{"formula": "RuO₄(ads) → RuO₃(ads) + O(ads) on Ru(0001) at a CO precoverage of 5.9 nm⁻²", "case": "1.02 nm² cell", "xc": "RPBE//rev-vdW-DF2", "remark": "an adsorbed state may be short-lived; it may split as it lands", "Ea from the adsorbed reactant [eV]": 0.02}
{"formula": "step Ir(acac)3* → Ir(CH₃C(O)CC(CH₃)O)(acac)2* + H* on the (211) face of iridium precovered by 2.2 Si atoms per nm²", "case": "1.82 nm² cell, acac: acetylacetonate", "xc": "RPBE//rev-vdW-DF2", "remark": "the barrier may be far too high, as the path may not begin at the reactant's lowest pose; the reactant is unbound in this method, so this means little", "Ea from the adsorbed reactant [eV]": 1.08}
{"formula": "the reaction Rh(EtCp)(chd)* → Rh(cyclo[CH2CHCHCHCHCH])(EtCp)* + H* on Rh(100)", "case": "chd: 1,3-cyclohexadiene", "xc": "RPBE//rev-vdW-DF2", "remark": "a lower path, on which other bonds change too, may exist; the reactant is unbound in this method, so this means little", "Ea from the adsorbed reactant [eV]": 0.85}
{"formula": "the reaction Mo(N(CH3)2)4* → Mo(N(CH3)2)3* + N(CH3)2* on Mo(110) precovered with 14.3 Zn per nm²", "case": "1.75 nm² cell", "xc": "optB88-vdW//rev-vdW-DF2", "remark": "the same calculation in rev-vdW-DF2 missed its lab check on clean surfaces' barriers; DFT didn't follow the whole path", "Ea from the adsorbed reactant [eV]": 0.89, "ETS relative to the gas-phase reactant [eV]": -0.25}
{"formula": "breakdown of CH₃OH already adsorbed on Al/Ru-terminated RuAl(110) into CH₃* and OH*", "xc": "optB88-vdW//rev-vdW-DF2", "remark": "the same calculation in rev-vdW-DF2 missed its lab check; the path may rise further; only an estimate, as no saddle converged", "Ea from the adsorbed reactant [eV]": 0.76, "ETS relative to the gas-phase reactant [eV]": 0.04}